Computed values

Gold replacing aluminum (AuAl) in AlSc (Pm3̄m, cubic) (rich limits from the elemental reference phases or the onset of spontaneous vacancy formation, neglecting secondary compound phases) was studied in RPBE on r2SCAN geometries (remark: not checked against measurements), where its defect formation energy of dissolved Au, Sc-rich chemical potentials, bulk Au reference equals -1.34 eV and its defect formation energy of dissolved Au, Al-rich chemical potentials, bulk Au reference equals -0.48 eV.
Within optB86b-vdW on r2SCAN geometries, osmium replacing iridium (OsIr) in iridium(IV) oxide (P4₂/mnm, tetragonal) (rich limits from the elemental reference phases or the onset of spontaneous vacancy formation, neglecting secondary compound phases) (remark: not checked against measurements) is found to have a defect formation energy of dissolved Os, Ir-rich chemical potentials, bulk Os reference of -0.56 eV and a defect formation energy of dissolved Os, O-rich chemical potentials, bulk Os reference of -3.40 eV.
Within PBEsol on r2SCAN geometries, zinc interstitial in amorphous WSi₂ (initial guess: largest voids, structure relaxed, mean across sites) (remark: not checked against measurements; a learned potential made the glass; the glass settled further at some sites) is found to have a solution energy with bulk zinc as the reference state of 0.14 eV.
Within PBEsol on rescaled r2SCAN geometries, bromine at an interstitial site (Brᵢ) in trinickel silicide (Pm3̄m, cubic) (most stable site, Br takes a site of Si and pushes that atom out, Br next to 10 Ni, one Si atom moved from its own site to a site of Ni, host Ni displaced off the lattice sites, Br taken from Br2 gas) (remark: not checked against measurements; the small cell strains the interstitial, raising its energy) is found to have an E_sol (no ZPE) of 7.36 eV and a heat of solution with the ZPE correction calculated in r2SCAN of 7.39 eV.
Within DFT-r2SCAN, bismuth replacing molybdenum (BiMo) in dimolybdenum nitride (I4₁/amd, tetragonal) (remark: not checked against measurements; the host's order may not be its lowest; the perfect host can distort, which makes this less sure; the ideal crystal is unstable in this method; may not be converged with the cell's size) is found to have a solution energy of Bi relative to bulk Bi and bulk Mo of 3.75 eV.
Within PBEsol on rescaled r2SCAN geometries, S bound to the Al vacancy in titanium trialuminide (I4/mmm, tetragonal) (energetically preferred Al site, S adjacent to 4 Ti and 8 Al, includes forming the vacancy, sulfur uptake from H₂S giving off H₂, removed atom going to pure aluminum) (remark: not checked against measurements) is found to have an E_sol (no ZPE) of -0.19 eV and a heat of solution with the ZPE correction calculated in r2SCAN of -0.29 eV.
Within PBEsol on r2SCAN geometries, antimony replacing nitrogen (SbN) in titanium(III) nitride (Fm3̄m, cubic) (remark: not checked against measurements) is found to have a heat of solution of antimony (references: bulk Sb, N₂) of 10.89 eV.
Within DFT-r2SCAN, an interstitial W atom in borosilicate glass with a B:Si ratio of 4:15 (charge q = +1, EF − E_VBM = Eg/2, mean of the per-cell minimum-energy sites) (remark: not checked against measurements; the glass is a bond-switching model) is found to have a solution energy with bulk tungsten as the reference state of 5.86 eV and a dissolution energy with respect to a free W atom of -2.07 eV.
Within HSE06 on r2SCAN geometries, nickel interstitial in amorphous HfAl₂O₅ (charge q = +3, EF − E_VBM = Eg/2, mean of the per-cell minimum-energy sites) (remark: not checked against measurements; a learned potential made the glass; the glass settled further in some cells) is found to have a dissolution energy with respect to a free Ni atom of -1.29 eV.
Within optB86b-vdW on r2SCAN geometries, gallium replacing aluminum (GaAl) in AlTi₂C (P6₃/mmc, hexagonal) (remark: not checked against measurements) is found to have a solution energy of Ga relative to bulk Ga and bulk Al of -0.21 eV.
Within RPBE on r2SCAN geometries, an extra Na atom in amorphous W36Si14N50 (relaxed from the largest voids, mean over sites) (remark: not checked against measurements; a learned potential made the glass; the glass settled further at some sites) is found to have a solution energy with bulk sodium as the reference state of -0.67 eV.
molybdenum interstitial in amorphous La₂Si₂O₇ (charge q = +3, EF − E_VBM = Eg/2, mean of the per-cell minimum-energy sites) was studied in DFT-r2SCAN (remark: not checked against measurements; a learned potential made the glass), where its solution energy with bulk molybdenum as the reference state equals 0.60 eV and its dissolution energy with respect to a free Mo atom equals -5.01 eV.
Within PBEsol on r2SCAN geometries, nickel replacing silicon (NiSi) in dipalladium silicide (P6̄2m, hexagonal) (lowest-energy inequivalent site, rich limits bounded by the elemental phases or spontaneous vacancy formation, competing compounds not considered) (remark: not checked against measurements) is found to have a defect formation energy of dissolved Ni, Pd-rich chemical potentials, bulk Ni reference of 0.26 eV and a defect formation energy of dissolved Ni, Si-rich chemical potentials, bulk Ni reference of 2.55 eV.
Within PBEsol on r2SCAN geometries, Li on Pt's site in PtAl2 (Fm-3m) (remark: not checked against measurements) is found to have a solution energy of Li relative to bulk Li and bulk Pt of 3.40 eV.
an extra Zn atom in borophosphosilicate glass at a 3:2:14 ratio of B to P to Si (charge q = +2, EF − E_VBM = Eg/2, mean of the per-cell minimum-energy sites) was studied in PBEsol on r2SCAN geometries (remark: not checked against measurements; the glass is a bond-switching model), where its solution energy with bulk zinc as the reference state equals 1.97 eV and its dissolution energy with respect to a free Zn atom equals 0.38 eV.
Palladium replacing molybdenum (PdMo) in AlMo₃ (Pm3̄n, cubic) (rich limits from the elemental reference phases or the onset of spontaneous vacancy formation, neglecting secondary compound phases) was studied in PBEsol on r2SCAN geometries (remark: not checked against measurements), where its defect formation energy of dissolved Pd, Mo-rich chemical potentials, bulk Pd reference equals 0.85 eV and its defect formation energy of dissolved Pd, Al-rich chemical potentials, bulk Pd reference equals 0.54 eV.
Within r2SCAN on r2SCAN+rVV10 geometries, one Ar atom in Na₂Si₂O₅ with an amorphous structure (most favorable site in one cell, center to nearest glass atom 3.01 Å before insertion, shortest contact after insertion 3.04 Å for Ar–Na) (remark: not checked against measurements; a learned potential made the glass) is found to have a solution energy (relative to the free gas, negative if bound) of -0.05 eV.
Interstitial N in RuO2 (P42/mnm) (most stable site, N takes a site of O and pushes that atom out, N next to 1 O, host O displaced off the lattice sites, N taken from NH3 with release of H2) was studied in r2SCAN+rVV10 on rescaled r2SCAN geometries (remark: not checked against measurements; run without spin, though r2SCAN would give the crystal moments), where its E_sol (no ZPE) equals 4.79 eV and its heat of solution with the ZPE correction calculated in r2SCAN equals 4.39 eV.
Beryllium replacing tantalum (BeTa) in tantalum diboride (P6/mmm, hexagonal) was studied in optB86b-vdW on r2SCAN geometries (remark: not checked against measurements), where its solution energy of Be relative to bulk Be and bulk Ta equals 1.85 eV.
He bound to the Ru vacancy in Al₃Ru₂ (I4/mmm, tetragonal) (He coordinated by 9 Al and 5 Ru, vacancy formation energy included, He referenced to He gas and removed Ru to elemental Ru) was studied in r2SCAN+rVV10 on rescaled r2SCAN geometries (remark: not checked against measurements), where its E_sol (no ZPE) equals 4.25 eV and its heat of solution with the ZPE correction calculated in r2SCAN equals 4.33 eV.
Within PBEsol on r2SCAN geometries, gallium at an interstitial site (Gaᵢ) in titanium monosilicide (Pnma, orthorhombic) (remark: not checked against measurements; it pushes an atom of Si off its site) is found to have an E_sol(Ga) vs. bulk Ga of 3.99 eV.
Within r2SCAN+rVV10 on r2SCAN geometries, ruthenium interstitial in amorphous WO₃ (charge q = +1, EF − E_VBM = Eg/2, mean of the per-cell minimum-energy sites) (remark: not checked against measurements; a learned potential made the glass; the glass settled further in some cells; charge or spin leaves the guest in some cells) is found to have a solution energy with bulk ruthenium as the reference state of 0.31 eV and a dissolution energy with respect to a free Ru atom of -6.36 eV.
Within HSE06 on r2SCAN geometries, an extra magnesium atom in H-free silicon oxycarbide glass containing 9% C (charge q = +2, EF − E_VBM = Eg/2, mean of the per-cell minimum-energy sites) (remark: not checked against measurements; the glass is a bond-switching model) is found to have a dissolution energy with respect to a free Mg atom of -1.74 eV.
Within r2SCAN+rVV10 on r2SCAN geometries, an interstitial rhodium impurity in amorphous hydrogenated silicon-rich nitride (SiN:H, 13% H) (charge q = +3, EF − E_VBM = Eg/2, mean of the per-cell minimum-energy sites) (remark: not checked against measurements; the glass is a bond-switching model) is found to have a solution energy with bulk rhodium as the reference state of 4.45 eV and a dissolution energy with respect to a free Rh atom of -1.34 eV.
Titanium replacing tantalum (TiTa) in Ta₄N₅ (I4/m, tetragonal) (rich limits from the elemental reference phases or the onset of spontaneous vacancy formation, neglecting secondary compound phases) was studied in optB86b-vdW on r2SCAN geometries (remark: not checked against measurements), where its defect formation energy of dissolved Ti, Ta-rich chemical potentials, bulk Ti reference equals -1.34 eV and its defect formation energy of dissolved Ti, N-rich chemical potentials, bulk Ti reference equals -3.90 eV.
Within r2SCAN+rVV10 on rescaled r2SCAN geometries, C bound to the Ti vacancy in AlTi₂N (P6₃/mmc, hexagonal) (C with 3 Al and 3 Ti neighbors, including vacancy formation, C and Ti chemical potentials from diamond and pure Ti) (remark: not checked against measurements; a site further from the vacancy may bind it more) is found to have an E_sol (no ZPE) of 4.82 eV.
One He atom in La₂O₃ with an amorphous structure (most favorable site in one cell, center to nearest glass atom 2.8 Å before insertion, shortest contact after insertion 2.82 Å for He–La) was studied in rev-vdW-DF2 on r2SCAN+rVV10 geometries (remark: not checked against measurements; a learned potential made the glass), where its solution energy (relative to the free gas, negative if bound) equals 0.06 eV.
Within PBEsol on r2SCAN geometries, amorphous SiOₓ (x = 1.75) containing one interstitial La atom (charge q = +2, EF − E_VBM = Eg/2, mean of the per-cell minimum-energy sites) (remark: not checked against measurements; the glass is a bond-switching model) is found to have a solution energy with bulk lanthanum as the reference state of 0.93 eV and a dissolution energy with respect to a free La atom of -3.82 eV.
Within DFT-r2SCAN, O bound to the Si vacancy in titanium carbosilicide (P6₃/mmc, hexagonal) (O coordinated by 3 Ti, vacancy formation energy included, O from H₂O releasing H₂, removed Si referenced to elemental Si) (remark: not checked against measurements) is found to have an E_sol (no ZPE) of 0.45 eV and a dissolution energy including zero-point vibrational energy of 0.23 eV.
nickel interstitial in amorphous GeS₂ (charge q = -1, EF − E_VBM = Eg/2, mean of the per-cell minimum-energy sites) was studied in r2SCAN+rVV10 on r2SCAN geometries (remark: not checked against measurements; a learned potential made the glass; the guest binds to a flaw of the glass in some cells; the glass settled further in some cells), where its solution energy with bulk nickel as the reference state equals 0.07 eV and its dissolution energy with respect to a free Ni atom equals -4.78 eV.
Within HSE06 on r2SCAN geometries, amorphous SiOₓ (x = 1.5) containing one interstitial Ti atom (charge q = +1, EF − E_VBM = Eg/2, mean of the per-cell minimum-energy sites) (remark: not checked against measurements; the glass is a bond-switching model; charge or spin leaves the guest in some cells; the glass settled further in some cells) is found to have a dissolution energy with respect to a free Ti atom of -2.59 eV.
Within PBEsol on r2SCAN geometries, an additional W atom in organosilicate glass (SiCOH) with a 25% fraction of CH₂ bridging groups (charge state 0, averaged over the lowest-energy site in each cell) (remark: not checked against measurements; the glass is a bond-switching model) is found to have a solution energy with bulk tungsten as the reference state of 5.30 eV and a dissolution energy with respect to a free W atom of -3.84 eV.